monoclinic Pt₄CuSn in C2/m, #12
functional: r²SCAN
free-carrier plasma energy without interband screening: 5.93 eV
minimum Drude plasma frequency over polarization directions: 5.75 eV
quasi-static Q_LSPR (−ε1/ε2) at 633 nm: 0.51
solar absorptance αs (opaque): 34 %
T_vis of a 10 nm film: 29 %
hyperbolic spectral bandwidth Δ(ħω): 0.00 eV

rhombohedral Ti₅Zn₂C₃ in R3̄m, #166
functional: r²SCAN
R(450 nm): 49 %
R(550 nm): 38 %
R(633 nm): 40 %
R(650 nm): 40 %

monoclinic K₂CuH₂F₈ in P2₁/c, #14
functional: r²SCAN
electron density-of-states effective mass: 17 m_e
conduction band effective density of states Nc at 300 K: 1.8e+21 cm^-3
separation between the lowest conduction band and the next one of the same spin: 0.00 eV
absolute energy difference between the majority- and minority-spin conduction band edges: 0.51 eV
hole eff. mass: 20 m_e
mh* (DOS): 8.0 m_e

monoclinic Sr₂Ru₂Si₂B in C2/m, #12
functional: r²SCAN
formation energy per atom: -0.59 eV atom⁻¹

cubic NbCrRuZn in F4̄3m, #216
functional: r²SCAN
average partial charge on niobium by Bader partitioning: 0.87 e
average partial charge on chromium by Bader partitioning: 0.41 e
average partial charge on ruthenium by Bader partitioning: -1.18 e
average partial charge on zinc by Bader partitioning: -0.10 e

RbCeMnTe3 in Cmcm
functional: r2SCAN+rVV10
size of the spin moment per cerium atom with spin-orbit interaction included: 1.03 μB
size of the spin moment per manganese atom with spin-orbit interaction included: 4.29 μB

Ag2PbGaF8 in P2/m
functional: r²SCAN
energy above the ground-state hull: 55 meV atom⁻¹
cohesive energy per atom: 3.64 eV atom⁻¹
density ρ: 6.18 g/cm^3
E_form (SOC): -2.075 eV atom⁻¹

BaAg2SnTeS3 in P1
functional: r2SCAN+rVV10
electron effective mass: 0.30 m_e

tetragonal Ba₂Pt₄CuGa₃ in P4̄m2, #115
functional: r²SCAN
hyperbolic spectral bandwidth Δ(ħω): 0.00 eV
mean imaginary part of the interband dielectric function from 800 to 2500 nm: 34

monoclinic W₂Mo₅Cr in P2/m, #10
functional: r²SCAN
atomic volume: 15.3 Å³/atom

monoclinic MgNiSn₃ in C2/m, #12
functional: r²SCAN
nearest-neighbour Ni–Sn distance: 2.57 Å
nearest-neighbour Mg–Ni distance: 2.82 Å

monoclinic Mg₂MnNb₂O₈ in C2/c, #15
functional: r2SCAN+U
electron density-of-states effective mass: 9.5 m_e
conduction band effective density of states Nc at 300 K: 7.3e+20 cm^-3
separation between the lowest conduction band and the next one of the same spin: 0.01 eV
hole eff. mass: 18 m_e
mh* (DOS): 11 m_e
valence-band effective DOS at 300 K: 9.3e+20 cm^-3

monoclinic SiP2O7 in P21/c
functional: r²SCAN
elastic stiffness C11: 173 GPa
elastic stiffness C12: 38.5 GPa
elastic stiffness C13: -21.8 GPa
elastic stiffness C22: 137 GPa
elastic stiffness C23: 36.3 GPa
elastic stiffness C33: 202 GPa

Ba3Au2 in P-3m1
functional: r²SCAN
interband contribution to ε2 at 0.5 eV: 38
interband contribution to ε2 at 0.75 eV: 38
interband contribution to ε2 at 1 eV: 27
interband contribution to ε2 at 1.25 eV: 18
interband contribution to ε2 at 1.5 eV: 13
interband contribution to ε2 at 2 eV: 6.4

tetragonal Ca₂Zr₂BiSb in P4mm, #99
functional: r2SCAN+rVV10
elastic stiffness C11: 106 GPa
elastic stiffness C12: 59.7 GPa
elastic stiffness C13: 30.8 GPa
elastic stiffness C33: 117 GPa
elastic stiffness C44: 35.6 GPa
elastic stiffness C66: 54.6 GPa

orthorhombic TiNbMo₄ in Cmmm, #65
functional: r²SCAN
main component Vzz of the EFG tensor at Ti: 0.58 ×10²¹ V/m²
(Vxx − Vyy)/Vzz at the Ti site: 0.67
Ti quadrupolar coupling constant CQ (absolute value): 3.47 MHz
highest Ti NQR frequency: 0.709 MHz
main component Vzz of the EFG tensor at Nb: -0.53 ×10²¹ V/m²
(Vxx − Vyy)/Vzz at the Nb site: 0.72

tetragonal RhPt₂Cu in P4/mmm, #123
functional: r²SCAN
N(EF) with SOC: 0.85 per eV per atom
spin-orbit-corrected cohesive energy E_coh: 4.94 eV atom⁻¹

LaNiAuGa2 in P4/nmm
functional: r²SCAN
real dielectric function ε1(633 nm): -7.2
imaginary part of the relative permittivity at 633 nm: 17

NiFe3Sn2(PO4)6 in R3
functional: r2SCAN+U shifted to the HSE06 gap
calculated absorption threshold measured from the band-gap energy: 0.03 eV
direct absorption onset at α = 10 μm⁻¹: 1.12 eV
α_dir(589 nm): 0.00 per μm
maximum theoretical PV efficiency for a 0.5-micrometer-thick absorber (direct absorption only): 5.3 %

rhombohedral RbTlAl₂Cl₈ in R3̄, #148
functional: HSE
calculated electronic band gap: 5.93 eV

monoclinic C₈H₁₂N₂O₄S₂Zn in P2₁, #4
functional: r2SCAN+rVV10
elastic stiffness C46: 1.3 GPa

tetragonal Mg₂As in I4/mmm, #139
functional: r²SCAN
R(450 nm): 42 %
R(550 nm): 53 %
R(633 nm): 46 %
R(650 nm): 45 %

monoclinic Bi₂PdIrO₈ in P2/m, #10, 193Ir Mössbauer effect
functional: r²SCAN
Ir isomer shift δ (vs. Ir metal): 0.02 mm/s

MgAl in P4/mmm
functional: r²SCAN
shear modulus: 36.9 GPa
elastic modulus (E): 92.0 GPa
Poisson's ratio (μ): 0.25
density ρ: 2.26 g/cm^3
B: 60.3 GPa
universal anisotropic index: 0.04

tetragonal Cs₄Mn₃Cl₁₀ in I4/mmm, #139
functional: HSE
max. abs. magnetic moment per Mn atom (within atomic spheres): 4.49 μB

monoclinic CaAl₂TeO₆ in C2/c, #15
functional: r2SCAN + SOC
VB spin splitting: 0.00 meV
valence-band spin-splitting strength αv: 0.00 eV Å
energy separation of the spin-split conduction bands: 0.00 meV
linear spin-splitting coefficient of the conduction band: 0.00 eV Å

tetragonal CsNi(CN)₂Cl in I4/mmm, #139
functional: HSE
calculated electronic band gap: 3.96 eV

orthorhombic HfRu₆Al₅ in Immm, #71
functional: r²SCAN
free-carrier plasma energy without interband screening: 4.57 eV
minimum Drude plasma frequency over polarization directions: 3.98 eV
first (lowest) plasmon energy: 22.46 eV
quasi-static Q_LSPR (−ε1/ε2) at 633 nm: 0.02
solar absorptance αs (opaque): 42 %
T_vis of a 10 nm film: 45 %

trigonal NaNpPd₂P₂ in P3̄m1, #164
functional: r²SCAN
occupied P 3p band center relative to the Fermi level: -3.17 eV

triclinic NiV₂O₆
functional: HSE
calculated smallest direct gap: 3.30 eV

monoclinic MnTi₄S₈ in C2/m, #12
functional: r²SCAN
nearest-neighbour Ti–S distance: 2.40 Å
nearest-neighbour Mn–S distance: 2.51 Å

InSb3Se6 in P21/m
functional: r2SCAN+rVV10
c-axis hole effective mass: 0.24 m_e
m*h,b: 0.49 m_e
a-axis hole mass mh,a: 2.5 m_e